Calculated properties

Crystal; Space group; Case; Functional; Remark; Result
Ta5Ga3; No. 140; r2SCAN structure; PBEsol; -; "ballistic-limit conductance per cross-sectional area, current crossing the (001) plane 0.456 ×10¹⁵ S/m²; ballistic-limit conductance per cross-sectional area, current crossing the (100) plane 0.273 ×10¹⁵ S/m²; ballistic-limit conductance per cross-sectional area, current crossing the (110) plane 0.267 ×10¹⁵ S/m²; ballistic-limit conductance per cross-sectional area, current crossing the (101) plane 0.440 ×10¹⁵ S/m²; ballistic-limit conductance per cross-sectional area, current crossing the (111) plane 0.421 ×10¹⁵ S/m²"
pristine Mo(110); -; "C atom (in C12H11Mo; bonded to 2 C and Mo, and to 2 Mo of the surface) of reacted Mo(C6H6)2 (split into C12H11Mo (on Mo) and H (on Mo)), coverage 0.89 per nm²"; PBEsol ΔSCF on r2SCAN+rVV10 geometries; "its lab check passed, but had no case like this; other products may be lower"; E_B(C 1s) (E_F = 0, calibrated to one experimental line) 284.37 eV